Within RPBE//rev-vdW-DF2, the reaction Al(CH3)I2* → Al(CH3)I* + I* on Al-terminated Al3Ta(110) (remark: this method puts whole depositions too far uphill) is found to have a ΔE of reaction with adsorbates at infinite separation of 0.14 eV.
The reaction Zr(NH3)* + NH3(g) → Zr(NH3)2* at a top Zr atom (originally bonded to already come out onto the surface, 6.4 Å from its site, and has 6 F) on ZrO2(-111) (monoclinic, fluorinated surface, 18.0 F/nm²) (1.33 nm² supercell with the surface rebuilt) was studied in HSE06-D3(BJ)//r²SCAN+rVV10 (remark: not checked against measurements; includes a rearrangement of the surface; the surface has many rebuilt forms, and lower ones may exist; the surface is metastable, as it has a lower form), where its ligand uptake energy (negative = exothermic) equals -1.54 eV.